When an As_S center (site 5 of 5) in monoclinic Cd6S5Se (Cm) (20% As-doped) is calculated with r2SCAN meta-GGA, the cell length a is 22.35 Å, the b is 4.086 Å, the unit cell dimension c is 6.951 Å, the ⟨d⟩ from the doped site to its 4 NNs is 2.643 Å and the ΔV_atom/V_atom is 1.624 %.